| compound | system | theory | remark | result |
|---|---|---|---|---|
| ZrO2 (polar orthorhombic Pca2₁) doped with Sr on 3.12% of the cation sublattice and charge-balanced by vacancies on 1.56% of O sites | (001) film, -1% epitaxial strain, one Zr31SrO63 SQS supercell | r²SCAN+rVV10 | - | effective coordination number of Sr 6.3; mean bond length of Sr 2.435 Å; effective coordination number of Zr 6.7; mean bond length of Zr 2.136 Å; effective coordination number of O 3.4; mean bond length of O 2.136 Å |
| P21/c ZrO2 with 6.25% of the cations replaced by Sr and 6.25% by Mo | unstressed, disorder represented by a single Zr28Sr2Mo2O64 quasirandom cell | r²SCAN+rVV10 | - | effective coordination number of Sr 6.7; mean bond length of Sr 2.378 Å; effective coordination number of Zr 6.6; mean bond length of Zr 2.141 Å; effective coordination number of Mo 5.8; mean bond length of Mo 1.952 Å |
| tetragonal (P42/nmc) HfO2 with Sr on 3.12% of the cation sites and compensating vacancies on 1.56% of the O sites | stress-free, one quasi-random Hf31SrO63 cell | r²SCAN+rVV10 | the tetragonal cell is distorted, and is tetragonal only on average | effective coordination number of Sr 7.6; mean bond length of Sr 2.525 Å; effective coordination number of Hf 6.6; mean bond length of Hf 2.130 Å; effective coordination number of O 3.3; mean bond length of O 2.134 Å |
| anatase TiO2:Sr (2 Sr replacing Ti, 2 O vacancies, 8-formula-unit cell) | most stable configuration found, cell and ions fully relaxed, P-1 symmetry | r²SCAN+rVV10 | not checked against measurements; the anatase cell is probably only metastable; the anatase cell is partly reconstructed | effective coordination number of Sr 5.9; largest displacement of Sr from its ideal site 0.74 Å; largest displacement of O from its ideal site 1.41 Å |